Computed values

lone cobalt (Co) atom on free-standing pristine monolayer 1H-WSe2, lattice stretched 6% in both in-plane directions by HSE06+rVV10 on r2SCAN+rVV10 geometries (remark: not checked against measurements; may not be converged; a trap on the path costs more to leave; assumes that the spin changes freely) => barrier to pass through the sheet from where it lands 0.73 eV
isolated Ti atom on suspended single-layer h-BN containing a hexavacancy whose 6 edge atoms are each passivated by one H by r2SCAN+rVV10 (remark: not checked against measurements; an electronic state is unsure; assumes that the spin changes freely) => barrier to pass through the sheet from where it lands 0.64 eV
single Cr atom on free-standing monolayer 1H-TaS2 with one S of the top layer substituted by O by rev-vdW-DF2 (remark: not checked against measurements) => barrier to pass through the sheet from where it lands (from above) 2.68 eV, barrier to pass through the sheet from where it lands (from below) 2.65 eV
lone titanium atom on a free-standing one-layer 1H-WSe2 membrane with a small pore of two neighbouring missing Se columns by RPBE on r2SCAN+rVV10 geometries (remark: not checked against measurements; assumes that the spin changes freely; leaving the opening costs more) => barrier to pass through the sheet from where it lands 1.26 eV
Cr single atom on pristine 1T-phase ZrS2 monolayer, free-standing by r2SCAN+rVV10 (remark: not checked against measurements; may not be converged; assumes that the spin changes freely) => barrier to pass through the sheet from where it lands 3.16 eV
one Na atom on free-standing monolayer 1T-PtSe2 with two Se vacancies, one in each face and as close as they can be by rev-vdW-DF2 on r2SCAN+rVV10 geometries (remark: not checked against measurements) => barrier to pass through the sheet from where it lands 1.70 eV
one S atom on unsupported pristine monolayer WS2 in the 1H phase by r2SCAN+rVV10 (remark: r2SCAN+rVV10 missed the one such barrier measured; bonds of the sheet break open; the guest pulls one of the sheet's atoms from its place; the atom probably desorbs more easily than it passes; changing places with one of the sheet's atoms may be far easier; changing places with one of the sheet's atoms is probably far easier) => barrier to pass through the sheet from where it lands 5.93 eV
Ca adatom on a free-standing 1H-MoS2 monolayer with a V_S2 column vacancy (top and bottom S of the same column missing) by r2SCAN+rVV10 (remark: not checked against measurements) => barrier to pass through the sheet from where it lands 6.03 eV
single Pd atom on free-standing monolayer 1H-MoS2 with one S of the top layer substituted by O by r2SCAN+rVV10 (remark: not checked against measurements; the top is a crossing of two electronic states) => barrier to pass through the sheet from where it lands (from above) 5.16 eV, barrier to pass through the sheet from where it lands (from below) 5.41 eV
lone iridium (Ir) atom on free-standing pristine monolayer 1H-MoS2, lattice stretched 4% in both in-plane directions by r2SCAN+rVV10 (remark: not checked against measurements; a trap on the path costs more to leave) => barrier to pass through the sheet from where it lands 0.92 eV
Nb/1T-HfSe2 monolayer with one upper-face Se monovacancy (one Nb atom, no substrate) by r2SCAN+rVV10 (remark: not checked against measurements; may not be converged) => barrier to pass through the sheet from where it lands (from above) 2.06 eV, barrier to pass through the sheet from where it lands (from below) 2.31 eV
Cr single atom + V_S(top) + V_S(bottom), nearest pair, in free-standing 1T-SnS2 monolayer by RPBE on r2SCAN+rVV10 geometries (remark: not checked against measurements) => barrier to pass through the sheet from where it lands 1.55 eV, barrier to pass through the sheet from its deepest site 2.90 eV